Simulation summary

1. rhombohedral Sn2BiTaO6 (No. 146), Al substitutional on Sn (site 2 of 2), substitution level 1/8: r2SCAN+rVV10 cell length a 5.493 Å, unit cell dimension c 19.12 Å, avg. dopant–NN distance (3 neighbors) 1.868 Å, ΔV/V (per-atom volumes) -5.698 %
2. trigonal ordered ZnS0.125Se0.875 (No. 156), neutral Zn vacancy (site 1 of 8), 48-atom cell, μ_i = μ_i(pure element): r2SCAN meta-GGA energy of formation 3.78 eV
3. orthorhombic Ti2NbRuAl4 (No. 47), W substitutional on Nb, substitution level 1/4: r2SCAN meta-GGA DOS near E_F (about ±0.4 eV) 0.604 states/eV per atom
4. orthorhombic LiZnCl3 (No. 36), 2D sheet, 2 layers thick: DFT-LDA average electron effective mass 0.44 m₀
5. (10-10) hexagonal ZrIrP surface (No. 189), film thickness 5.5 Å: HSE06 hybrid DFT DOS near E_F (about ±0.2 eV) 0.533 states/eV per atom
6. (010) orthorhombic TiAl2 surface (No. 59), film thickness 7.5 Å: DFT-LDA (remark: doubtful: it includes the strain energy of another functional's geometry) surface energy γ 1.81 J m⁻²
7. cubic YIn15P16 (No. 229): r2SCAN meta-GGA cell length a 11.02 Å
8. trigonal Sr2AuIn6 (No. 164), Sn substitutional on In, substitution level 1/36: r2SCAN+rVV10 DOS near E_F (about ±0.4 eV) 0.464 states/eV per atom
9. (010) monoclinic Ca3PdNi surface (No. 11), film thickness 4.2 Å: optB88-vdW DOS near E_F (about ±0.2 eV) 0.504 states/eV per atom
10. orthorhombic La2Pt4AlSi3 (No. 21): r2SCAN+SOC DOS near E_F (about ±0.4 eV) 0.514 states/eV per atom
11. orthorhombic YMoO3 (No. 62): r2SCAN meta-GGA (remark: not the ground state) volume per atom 12.3 Å³/atom
12. SnPtS2Se2, neutral antisite S on the Se sublattice (next to 1 Pt and 2 Sn) in a sheet, cell size N_atoms = 36: HISS+SOC (remark: doubtful) ionization potential (IP) 6.43 eV
13. monoclinic Ag2SbTe2Se (No. 8), neutral Se vacancy, cell size N_atoms = 36: HSE06 hybrid DFT (remark: doubtful: the average over energy may be far from the value at the Fermi level itself, and can even change the other way) DOS near E_F (about ±0.4 eV) 0.438 states/eV per atom
14. monoclinic Mg2V2O7 (magnesium pyrovanadate) (No. 12): r2SCAN meta-GGA theoretical widest band gap in the vicinity of the Fermi level 2.864 eV, theoretical occupied-unoccupied gap 2.864 eV
15. monoclinic MnFe3Ni4 (No. 10), neutral Ni vacancy (next to 4 Fe, 4 Mn and 4 Ni), 32-atom cell, μ_i = μ_i(pure element): MACE-MPA-0 (machine-learned potential) energy of formation 1.87 eV
16. tetragonal NbVMn2 (No. 123), Mg substitutional on Mn, 25% Mg doping: AM05 DOS near E_F (about ±0.4 eV) 0.819 states/eV per atom